Simulation summary

r2SCAN run on monoclinic intermetallic CaAu6Zn6 in C2/m, Ag on the Zn site (AgZn) (site 2 of 2), site fraction 1/12 finished: substitution energy = 0.5 eV